First-principles data

| compound | symmetry | system | functional | remark | result | measured |
|---|---|---|---|---|---|---|
| Sr7In3O2 | P2/m | neutral V_In center (next to 12 Sr), supercell size: 24 atoms | DFT-r2SCAN | - | electronic DOS in a window of about ±0.4 eV centered on the Fermi energy 0.345 states/eV per atom | - |
| zinc blende InP(110) | F-43m | 6.2 Å thick | DFT-HSE06 | - | CBM depth below vacuum 4.4 eV | electron affinity 4.38 eV (single crystal, (110) face, photoelectric threshold minus gap) |
| Ag2Cu3Al2 | R3m | neutral C interstitial, 28-atom cell | r²SCAN+D3(BJ)-ATM | - | electronic DOS in a window of about ±0.4 eV centered on the Fermi energy 0.289 states/eV per atom | - |
| Zr3Ta3Al2C4 | P3m1 | Ge_Al center (next to 6 Al, 3 Ta and 3 Zr), site fraction 1/6 | MACE-MPA-0 (machine-learned potential) | - | substitutional energy 0.1 eV | - |
| TiRu4Al3 | I4/mmm | Co_Ru center, site fraction 1/16 | DFT-r2SCAN | - | substitutional energy 0.4 eV | - |
| MoRh2Co(100) | I4/mmm | 7.5 Å thick | DFT (LDA) | - | net magnetic moment μ 0.3 μ_B/atom | - |
| GeSi5 | P-6m2 | As_Si center (site 2 of 5), site fraction 1/40 | mBEEF | doubtful: the moment doesn't fit the electron count, so bands are partly filled on this k-mesh | net spin magnetisation per cell 0.777 Bohr magnetons; largest single-site spin moment (m_max) 0.035 Bohr magnetons | - |
| BaO | P4_2/mnm | - | vdW-DF3-opt1 | - | calculated largest spacing between adjacent energy levels near the Fermi level 1.526 eV; calculated ε(lowest unoccupied) − ε(highest occupied) 1.526 eV | BaO (Fm-3m): band gap 4.2 eV (single crystal) |
| Ca6S5 | C2/m | Cl_S center (site 3 of 3), site fraction 1/15 | DFT-HSE06 | - | calculated largest spacing between adjacent energy levels near the Fermi level 2.310 eV; calculated ε(lowest unoccupied) − ε(highest occupied) 0.000 eV | - |
| CoNi2Cu2Al5 | P4mm | Zn substituting for Cu (next to 8 Al, 5 Cu and 1 Ni), 1 in 8 | DFT-r2SCAN | - | substitutional energy 0.9 eV | - |
| MgCd6HgTe8 | P1 | neutral V_Te center (site 7 of 8), 32-atom host supercell, chemical potentials taken from the elemental phases | optB86b-vdW | doubtful: it includes the strain energy of another functional's geometry | formation energy 2.4 eV | - |
| Zr2AgAl | P4/mmm | - | DFT-PBEsol | - | electronic DOS in a window of about ±0.4 eV centered on the Fermi energy 0.754 states/eV per atom | - |